Simulation summary

Q: What does r2SCAN+rVV10 on rev-vdW-DF2 geometries give for an ordered monolayer of the amine C12H27N (R-NH2 → RNH2*, R = dodecyl) on bare WC(0001), ending in W (5.47 molecules per nm², 2 per cell) (remark: this kind of calculation missed its lab check; such changes were mostly too negative)?
A: The work-function modification Δϕ due to the coating is -3.22 eV.

Q: What does r2SCAN+rVV10 on rev-vdW-DF2 geometries give for an ordered monolayer of the amine C8H19N (R-NH2 → RNH2*, R = octyl) on clean RuO2(110) surface (2.55 molecules per nm², 1 per cell) (remark: this kind of calculation missed its lab check; r2SCAN+rVV10's magnetism here may be an artefact; such changes were mostly too negative; without spin, though the layer may be magnetic)?
A: The work-function modification Δϕ due to the coating is -1.75 eV.

Task: estimate the rev-vdW-DF2 result for an ordered monolayer of the alkyne C14H26 (R-C≡CH → RCC* + ½ H2, R = dodecyl) on bare Al(111) (4.84 molecules per nm², 1 per cell) (remark: this kind of calculation missed its lab check; such changes were mostly too negative; a thicker slab binds a little more weakly).
Answer: work-function modification Δϕ due to the coating -1.45 eV

Task: estimate the BEEF-vdW on rev-vdW-DF2 geometries result for an ordered monolayer of the thiol C4H10S (R-SH → RS* + ½ H2, R = butyl) on clean TiC(100) surface (3.57 molecules per nm², 1 per cell) (remark: this kind of calculation missed its lab check; such changes were mostly too negative).
Answer: work-function modification Δϕ due to the coating -1.65 eV

Task: estimate the BEEF-vdW on rev-vdW-DF2 geometries result for an ordered monolayer of the thiol C6HF5S (R-SH → RS* + H*, R = pentafluorophenyl, H* on a surface anion) on pristine anatase TiO2(101) (2.07 molecules per nm², 2 per cell) (remark: this kind of calculation missed its lab check; such changes were mostly too negative).
Answer: coating-induced work function change Δφ from the vacuum level shift under flat-band conditions 0.45 eV

Task: estimate the optB88-vdW on rev-vdW-DF2 geometries result for an ordered monolayer of the sulfonic acid C4H10O3S (R-SO3H → RSO3* + ½ H2, R = butyl) on unmodified tantalum (110) (3.72 molecules per nm², 2 per cell) (remark: this kind of calculation missed its lab check; such changes were mostly too negative; noisy by about 0.05 eV).
Answer: work-function modification Δϕ due to the coating -3.09 eV

Q: What does rev-vdW-DF2 give for an ordered monolayer of the thiol C12H26S (R-SH → RS* + ½ H2, R = dodecyl) on unmodified cobalt (0001) (4.76 molecules per nm², 1 per cell) (remark: this kind of calculation missed its lab check; such changes were mostly too negative)?
A: The work-function modification Δϕ due to the coating is -1.92 eV.

Q: What does rev-vdW-DF2 give for an ordered monolayer of the phosphonic acid C6H6F9O3P (R-PO(OH)2 → RPO3H* + H*, R = 1H,1H,2H,2H-perfluorohexyl, H* on a surface anion) on clean GaN(10-10) surface (2.03 molecules per nm², 1 per cell) (remark: this kind of calculation missed its lab check; such changes were mostly too negative; protons moved, so the layer isn't quite the equation's product)?
A: The coating-induced work function change Δφ from the vacuum level shift under flat-band conditions is 1.08 eV.

Task: estimate the optB88-vdW on rev-vdW-DF2 geometries result for an ordered monolayer of the amine C12H27N (R-NH2 → RNH2*, R = dodecyl) on bare AlN(10-10) (4.32 molecules per nm², 2 per cell) (remark: this kind of calculation missed its lab check; such changes were mostly too negative; protons moved, so the layer isn't quite the equation's product).
Answer: coating-induced work function change Δφ from the vacuum level shift under flat-band conditions -0.62 eV

Task: estimate the BEEF-vdW on rev-vdW-DF2 geometries result for an ordered monolayer of the phosphonic acid C11H25O4P (R-PO(OH)2 → RPO3H* + ½ H2, R = 11-hydroxyundecyl) on bare Au(111) (4.58 molecules per nm², 1 per cell) (remark: this kind of calculation missed its lab check; such changes were mostly too negative; without the herringbone reconstruction).
Answer: work-function modification Δϕ due to the coating -0.65 eV

Task: estimate the rev-vdW-DF2 result for an ordered monolayer of the alcohol C18H38O (R-OH → RO* + ½ H2, R = octadecyl) on bare Ir(111) (4.49 molecules per nm², 2 per cell) (remark: this kind of calculation missed its lab check; such changes were mostly too negative).
Answer: work-function modification Δϕ due to the coating -1.72 eV

Q: What does r2SCAN+rVV10 on rev-vdW-DF2 geometries give for an ordered monolayer of the phosphonic acid C12H27O3P (R-PO(OH)2 → RPO3* + H2, R = dodecyl) on bare Rh(111) (4.02 molecules per nm², 1 per cell) (remark: this kind of calculation missed its lab check; such changes were mostly too negative)?
A: The work-function modification Δϕ due to the coating is -0.93 eV.

Task: estimate the r2SCAN+rVV10 on rev-vdW-DF2 geometries result for an ordered monolayer of the thiol C12H23F3S (R-SH → RS* + ½ H2, R = 12,12,12-trifluorododecyl) on clean NiAl(110) surface (2.89 molecules per nm², 1 per cell) (remark: this kind of calculation missed its lab check; such changes were mostly too negative).
Answer: work-function modification Δϕ due to the coating -0.28 eV

Q: What does rev-vdW-DF2 give for an ordered monolayer of the alkyne C20H38 (R-C≡CH → RCC* + ½ H2, R = octadecyl) on bare Ag(111) (5.56 molecules per nm², 2 per cell) (remark: this kind of calculation missed its lab check; such changes were mostly too negative)?
A: The work-function modification Δϕ due to the coating is -1.66 eV.

Q: What does rev-vdW-DF2 give for an ordered monolayer of the thiol C2H6S (R-SH → RS* + ½ H2, R = ethyl) on clean RuAl(110) surface (3.99 molecules per nm², 1 per cell) (remark: this kind of calculation missed its lab check; r2SCAN+rVV10's magnetism here may be an artefact; such changes were mostly too negative)?
A: The work-function modification Δϕ due to the coating is -1.26 eV.

Task: estimate the optB88-vdW on rev-vdW-DF2 geometries result for an ordered monolayer of the silanetriol C12H25F3O3Si (O-H* + R-Si(OH)3 → O-Si(OH)2R* + H2O, R = 12,12,12-trifluorododecyl) on 4H-polytype SiC(0001) with every topmost Si atom bearing one OH (3.49 molecules per nm², 2 per cell) (remark: this kind of calculation missed its lab check; on the hexagonally stacked one of this polytype's two terraces; such changes were mostly too negative; the silanes aren't cross-linked; the uncoated slab has two close forms, which differ in work function).
Answer: coating-induced work function change Δφ from the vacuum level shift under flat-band conditions 2.12 eV

Q: What does optB88-vdW on rev-vdW-DF2 geometries give for an ordered monolayer of the thiol C6H5F9S (R-SH → RS* + ½ H2, R = 1H,1H,2H,2H-perfluorohexyl) on unmodified copper (100) (2.63 molecules per nm², 1 per cell) (remark: this kind of calculation missed its lab check; without the metal adatoms that real thiolates bind; such changes were mostly too negative; noisy by about 0.05 eV)?
A: The work-function modification Δϕ due to the coating is -0.69 eV.

Task: estimate the rev-vdW-DF2 result for an ordered monolayer of the silanetriol C8H20O3Si (O-H* + R-Si(OH)3 → O-Si(OH)2R* + H2O, R = octyl) on hydroxylated monoclinic HfO2(-111), with 2.3 terminal OH and 2.3 bridging OH per nm² (2.29 molecules per nm², 1 per cell) (remark: this kind of calculation missed its lab check; such changes were mostly too negative; the silanes aren't cross-linked; protons moved, so the layer isn't quite the equation's product; includes a rearrangement of the surface).
Answer: coating-induced work function change Δφ from the vacuum level shift under flat-band conditions -1.33 eV

Q: What does BEEF-vdW on rev-vdW-DF2 geometries give for an ordered monolayer of the phosphonic acid C11H25O3P (R-PO(OH)2 → RPO3H* + H*, R = undecyl, H* on a surface anion) on bare SnO2(110) in the rutile structure (4.66 molecules per nm², 2 per cell) (remark: this kind of calculation missed its lab check; sensitive to the slab's thickness; such changes were mostly too negative; not every molecule is bonded to the surface; a proton has passed between the heads, so the equation gives their average form)?
A: The coating-induced work function change Δφ from the vacuum level shift under flat-band conditions is -1.38 eV.

Task: estimate the BEEF-vdW on rev-vdW-DF2 geometries result for an ordered monolayer of the carboxylic acid C13H26O2 (R-COOH → RCOO* + H*, R = dodecyl, H* on a surface anion) on bare GeO2(110) in the rutile structure (4.2 molecules per nm², 3 per cell) (remark: this kind of calculation missed its lab check; sensitive to the slab's thickness; such changes were mostly too negative; protons moved, so the layer isn't quite the equation's product).
Answer: coating-induced work function change Δφ from the vacuum level shift under flat-band conditions -2.44 eV

Task: estimate the r2SCAN+rVV10 on rev-vdW-DF2 geometries result for an ordered monolayer of the amine C10H6F17N (R-NH2 → RNH2*, R = 1H,1H,2H,2H-perfluorodecyl) on unmodified nickel (111) (3.21 molecules per nm², 1 per cell) (remark: this kind of calculation missed its lab check; such changes were mostly too negative).
Answer: work-function modification Δϕ due to the coating -1.32 eV

Task: estimate the r2SCAN+rVV10 on rev-vdW-DF2 geometries result for an ordered monolayer of the amine C18H39N (R-NH2 → RNH2*, R = octadecyl) on unmodified palladium (111) (5.09 molecules per nm², 1 per cell) (remark: this kind of calculation missed its lab check; r2SCAN+rVV10's magnetism here may be an artefact; such changes were mostly too negative).
Answer: work-function modification Δϕ due to the coating -3.26 eV

Task: estimate the optB88-vdW on rev-vdW-DF2 geometries result for an ordered monolayer of the phosphonic acid C2H7O3P (R-PO(OH)2 → RPO3H* + H*, R = ethyl, H* on a surface anion) on wurtzite ZnO, clean (10-10) surface (2.39 molecules per nm², 2 per cell) (remark: this kind of calculation missed its lab check; such changes were mostly too negative; protons moved, so the layer isn't quite the equation's product).
Answer: coating-induced work function change Δφ from the vacuum level shift under flat-band conditions -0.18 eV

Task: estimate the BEEF-vdW on rev-vdW-DF2 geometries result for an ordered monolayer of the sulfonic acid C6H6O3S (R-SO3H → RSO3* + H*, R = phenyl, H* on a surface anion) on clean MgO(100) surface (3.25 molecules per nm², 2 per cell) (remark: this kind of calculation missed its lab check; such changes were mostly too negative).
Answer: coating-induced work function change Δφ from the vacuum level shift under flat-band conditions -0.42 eV

Task: estimate the rev-vdW-DF2 result for an ordered monolayer of the alkyne C6H10 (C-H* + R-C≡CH → C-CH=CHR*, R = butyl) on H-capped diamond(111), each top C atom bonded to exactly one H (3.65 molecules per nm², 1 per cell) (remark: this kind of calculation missed its lab check; such changes were mostly too negative).
Answer: coating-induced work function change Δφ from the vacuum level shift under flat-band conditions -0.47 eV

Q: What does BEEF-vdW on rev-vdW-DF2 geometries give for an ordered monolayer of the carboxylic acid C13H26O2 (R-COOH → RCOO* + ½ H2, R = dodecyl) on unmodified platinum (111) (5 molecules per nm², 1 per cell) (remark: this kind of calculation missed its lab check; such changes were mostly too negative)?
A: The work-function modification Δϕ due to the coating is -1.99 eV.

Q: What does rev-vdW-DF2 give for an ordered monolayer of the thiol C6HF5S (R-SH → RS* + ½ H2, R = pentafluorophenyl) on bare Ru(0001) (2.65 molecules per nm², 1 per cell) (remark: this kind of calculation missed its lab check; such changes were mostly too negative; a ring has leant over, and binds through its carbons)?
A: The work-function modification Δϕ due to the coating is 0.29 eV.

Q: What does rev-vdW-DF2 give for an ordered monolayer of the amine C4H11N (R-NH2 → RNH2*, R = butyl) on clean ZrN(100) surface (3.18 molecules per nm², 1 per cell) (remark: this kind of calculation missed its lab check; such changes were mostly too negative; its size may be too small, as electrons can leak through the layer)?
A: The work-function modification Δϕ due to the coating is -1.03 eV.

Q: What does rev-vdW-DF2 give for an ordered monolayer of the thiol C8H18S (R-SH → RS* + H*, R = octyl, H* on a surface anion) on bare hexagonal La2O3(0001) (2.99 molecules per nm², 2 per cell) (remark: this kind of calculation missed its lab check; such changes were mostly too negative; includes a rearrangement of the surface)?
A: The coating-induced work function change Δφ from the vacuum level shift under flat-band conditions is -0.41 eV.

Q: What does r2SCAN+rVV10 on rev-vdW-DF2 geometries give for an ordered monolayer of the silanetriol C11H24O3Si (O-H* + R-Si(OH)3 → O-Si(OH)2R* + H2O, R = undec-10-enyl) on OH-terminated α-Al2O3(0001) with a bridging OH density of 15.3 nm⁻² (3.41 molecules per nm², 2 per cell) (remark: this kind of calculation missed its lab check; such changes were mostly too negative; the silanes aren't cross-linked)?
A: The coating-induced work function change Δφ from the vacuum level shift under flat-band conditions is 1.92 eV.

Task: estimate the r2SCAN+rVV10 on rev-vdW-DF2 geometries result for an ordered monolayer of the amine C10H6F17N (R-NH2 → RNH2*, R = 1H,1H,2H,2H-perfluorodecyl) on bare CoSi2(111), ending in a Si-Co-Si trilayer (3.28 molecules per nm², 2 per cell) (remark: this kind of calculation missed its lab check; such changes were mostly too negative).
Answer: work-function modification Δϕ due to the coating -1.99 eV